First-principles data

Formula & Space group & Case & Theory & Remark & Energy of the lowest bright exciton [eV] \\
\hline
Ba3V2O8 & R-3m & +0.75% uniaxial strain along [1-100] & HSE06+BSE & doubtful: the result may have an error that comes from the set-up or the analysis & 4.014 \\